Simulation summary

According to r²SCAN with HSE06 band edges, Au at the Ti position in anatase TiO₂ (remark: a charge may not be stable) has a zero-phonon transition energy for hole capture by the q = 0 defect of 2.05 eV, a reorganization energy for hole capture by the q = 0 defect of 0.81 eV, a mean phonon energy of the q → q + 1 hole-capture transition with q = 0 of 72 meV, a lower bound on the HR factor for hole capture at charge 0 of 11.3, a classical nonradiative hole-trapping barrier (defect charge 0 before capture) of 0.47 eV and a free-to-bound emission linewidth at 300 K (hole capture in charge state 0) of 0.60 eV.